Simulation summary

| Compound | Space group | Method | Result |
|---|---|---|---|
| NaSrCd₂GeBi | P2₁/m | r2SCAN+rVV10 | volume 27 Å³/atom |
| ordered Mg₀.₇₅Cd₀.₂₅Te | P4̄3m | r2SCAN+rVV10 | rigidity modulus 13 GPa; Young modulus 36 GPa |